Simulation summary

* Na3PS2Se2 (P2_12_12, orthorhombic), gap: G0W0, wavelength: 365, thickness: 500: r2SCAN with independent particles and G0W0's gap, at 365 nm refractive index n at 365 nm (below the direct band gap) 2.21, birefringence Δn at 365 nm for a photon energy below the direct gap 0.030